First-principles data

crystal & symmetry & theory & result \\
\hline
W2Zr2S5Se3 & P3m1 & PBE+D3(BJ) & theoretical density 6.468 g/cm^3; mean NN distance 2.526 angstrom; a 3.384 angstrom; Zr-site bond length averaged over the 6 nearest neighbours 2.534 angstrom \\
Zr$_2$VCo$_3$Si$_3$ & Amm2 & DFT (PBE) & theoretical density 6.590 g/cm^3; mean NN distance 2.448 angstrom; a 3.774 angstrom; unit cell dimension b 10.38 angstrom; c-axis length 6.357 angstrom; Co-site bond length averaged over the 12 nearest neighbours 2.682 angstrom \\